Simulation summary

monoclinic Ba3Pb3Ta4S16 (barium lead tantalum sulfide) (C2/m) by PBEsol -> average nearest-neighbor distance at the 4-coordinate Ta site 2.263 Å
monoclinic AgTaO3 (silver tantalum oxide) (C2/c) by PBE -> average nearest-neighbor distance at the 4-coordinate Ta site 1.887 Å